Calculated properties

According to r2SCAN, Fe₁₀Ga₅Sn [No. 71] (remark: doubtful: it relaxed to a cell whose proportions differ from the given one's by over 8%) has a formation energy of -0.03 eV/atom.